Calculated properties

r2SCAN ΔSCF gives an In atom (with a share of the trapped electrons; neighbours O at 2.14, 2.19, 2.25 and 2.64 Å; nearest metal Zn at 2.62 Å; 3.21 Å from the defect) at interstitial H (charge -1; as a hydroxyl; nearest metals In at 2.6 Å, In at 2.8 Å, In at 2.9 Å, Ga at 3.0 Å and In at 3.1 Å) in amorphous phase of In-Ga-Zn-O with 2:2:1 cation stoichiometry (remark: not checked against measurements; a learned potential made the glass; the structure isn't a minimum in HSE06; metals trap two of the electrons, and in HSE06 such forms are almost never as stable as charge +1; includes a lasting rearrangement of the glass; without the cell's charged background, about 0.2 eV higher per unit of positive charge) an indium 3d core-level binding energy minus its mean value in the film without defects of -0.26 eV.